First-principles data

[r2SCAN-L] NbRuRhAl [I-4m2, tetragonal]: formation energy = -0.65 eV/atom
[PET-OMat-S (machine-learned potential)] Pt2CoIn [P4/mmm, tetragonal]: formation energy = -0.19 eV/atom